First-principles data

Crystal & Space group & Case & Functional & Remark & Result \\
\hline
V_Ga near the HfO$_2$/(0001)-oriented GaN interface & - & 1.6 Å deep in GaN from interface 2, the N-polar (000-1) face of GaN in contact with HfO$_2$, 4-fold N coordinated & HSE06 & one site in one model; includes a wider rearrangement of the stack; not converged with the cell's size; this method missed its lab check & U_eff (q = +2) 0.53 eV; U_eff (q = +1) 0.46 eV; U_eff (q = 0) 0.47 eV; U_eff (q = -1) 1.06 eV; U_eff (q = -2) -1.88 eV \\
substitutionally Sb-doped MgZnO$_2$ (Pmc21, 6.25% of Mg sites, 1.3×10²¹ cm⁻³) & - & long-range-ordered alloy, q = 0 dopant with periodic images, r2SCAN lattice of the undoped host, site point group m, no SOC & TASK on r2SCAN geometries & not checked against measurements; another form is close in energy, and other methods may prefer it & shift with doping of the lowest-lying state of the split conduction band minimum (CBM) -3.121 eV; spectral weight of the lowest sublevel of the split CBM 11 %; shift of the second-lowest split CBM level upon doping 0.182 eV; unfolded spectral weight of the second-lowest component of the split conduction band minimum 84 % \\
RuSi & Pm-3m, #221 & Cu hopping between interstitial positions & r2SCAN & - & QTAIM (Bader) net atomic charge of Cu at the saddle point -0.55 e; magnetic moment of Cu at the transition state 0 μ_B; defect relaxation volume in the saddle-point configuration 21.7 Å³; closest Cu-Si contact in the saddle-point configuration 2.00 angstrom; closest Cu-Ru contact in the saddle-point configuration 2.25 angstrom \\
SiGe (F-43m) with Mn on 6.25% of the Si sites (1.5×10²¹ cm⁻³) & - & ordered alloy, periodic array of neutral dopants, at the undoped r2SCAN lattice, no spin-orbit coupling & HSE06 on r2SCAN geometries & not checked against measurements; its carriers are neither clearly free nor bound & energy separation of the L valley from the lowest conduction band minimum in the undoped crystal 0.426 eV \\
Al(CH$_3$CH(CH$_2$)CH$_3$)2Cl* → Al(CH$_3$CH(CH$_2$)CH$_3$)Cl* + CH$_3$CH(CH$_2$)CH$_3$* on the Al-terminated NiAl(100) surface & - & - & r2SCAN+rVV10//rev-vdW-DF2 & this method puts whole depositions too far uphill & reaction energy E$_{rxn}$, non-interacting separate adsorbates -0.49 eV \\
TS1 along the solution-phase (water) Si-Si bond-cleavage path of SiH$_2$(SiH$_3$)-SiH$_3$, a Si cluster model, by the OH⁻ ion & - & 2 further explicit waters, etchant at 1 mol/L, associative path; at this point: Si-O forms & B3LYP-D4/C-PCM & - & r(Si–Si_leaving) 2.338 angstrom; imaginary frequency magnitude 95 cm⁻¹; forming Si–O bond distance 2.275 angstrom; angle θ between the incipient bond and the bond to the leaving group (LG) 81 ° \\
silicon dangling bond backed by two Si and one Ge near the interface of SiO$_2$ on Si$_{0.75}$Ge$_{0.25}$(110) biaxially strained to Si & - & 0.8 Å into the Si0.75Ge0.25 from interface 2, total charge +1, reaction: Si-H → bare Si + H in a nearby bond & r2SCAN & one path at one site in one model; the same calculation in HSE06 missed its lab check & saddle-point energy vs. neutral passivated site plus a hole at E$_V$ of Si$_{0.75}$Ge$_{0.25}$ 2.55 eV \\
heavily doped InSb (F-43m) with 6.25% substitution of Sb by C ([C] = 9.0×10²⁰ cm⁻³) & - & periodic dopant array, charge state q = 0, cell fixed to the undoped r2SCAN+rVV10 lattice, no SOC & r2SCAN & the same calculation in HSE06 missed its lab check & optical (conductivity) effective mass of holes 0.425 m_e; unscreened free-carrier plasma energy 1.71 eV \\
the gas-phase dissociative electron attachment e⁻ + BMe2(dmp) → BMe2⁻ + dmp & - & dmp: 3-dimethylaminopropyl & B2GP-PLYP-D3(BJ)//ωB97X-D3(BJ) & not checked against measurements & thermodynamic threshold (T = 0 K) 4.86 eV \\
rs-AlN with 8.33 cation% Sr and 8.33 cation% Si & - & zero stress, one Al$_{40}$Sr$_4$Si$_4$N$_{48}$ special quasirandom structure (SQS) & PBEsol & the same calculation in r2SCAN+rVV10 missed its lab check & energy difference from the wurtzite phase, E − E$_{wurtzite}$ 352.5 meV per formula unit \\
amorphous ternary oxide containing indium and gallium in a mole ratio of 2 to 1 & - & O atom (bonded to 2 In and 1 Ga; 3.54 Å from the defect) at an O vacancy (charge +2; the missing O was bonded to 1 In and 2 Ga; nearest metals Ga at 2.1 Å, In at 2.2 Å, Ga at 2.6 Å, Ga at 2.8 Å and In at 3.6 Å) & LAK on r2SCAN geometries & such values missed their lab check; a learned potential made the glass; includes a lasting rearrangement of the glass; the sign means little, as η is near 1 & NQCC C_Q for ¹⁷O -4.75 MHz \\
H-terminated Si$_{0.5}$Ge$_{0.5}$(100)-(2×1) with one H per dimer atom & - & etch step (*Ge)(*Si)Ge(OH)2 + H2O(g) → (*Si)Ge(OH)3 + *GeH (H2O breaking the Ge-Ge back bond; once the site has reacted with 1 H2O), at the Ge whose 2.44 Å bond ruptures, initially bound to O at 1.79 and 1.80 Å, Si at 2.40 Å and Ge at 2.44 Å, lateral cell area 1.22 nm² & rev-vdW-DF2//r2SCAN+rVV10 & r2SCAN+rVV10 missed its lab check on barriers; one random arrangement of the alloy & E$_a$ (from the adsorbed state) 1.66 eV; transition-state energy relative to the separated reactants 1.18 eV; back-reaction barrier 0.83 eV \\